Calculations on the reaction O-Cu(acac)* + H2 → O-CuH* + Hacac (co-reactant's ligand exchange; following O-H* + Cu(acac)2 → O-Cu(acac)* + Hacac; the grafted Cu is bonded to one O of the surface) on α-cristobalite SiO2(101) terminated by 4.9 non-geminal single silanol groups per nm² (A = 1.63 nm² per surface cell) with HSE06-D3(BJ)//r2SCAN+rVV10 (remark: not checked against measurements) yield an E_ads before reaction (negative = bound) of -0.05 eV, a reaction energy from separated reactants to separated products of 1.48 eV, an E(adsorbed products) − E(separated reactants), before desorption of 0.38 eV and a desorption energy of the volatile product of 1.10 eV.